Simulation summary

Task: estimate the r2SCAN+rVV10 on r2SCAN geometries result for an extra gallium atom in amorphous hydrogenated silicon carbide (a-SiC:H) with H content of 42% (charge +1, Fermi level at mid-gap, mean over cells' lowest sites) (remark: not checked against measurements; the glass is a bond-switching model).
Answer: E_sol vs. bulk Ga 2.09 eV and solution energy relative to an isolated Ga atom -0.94 eV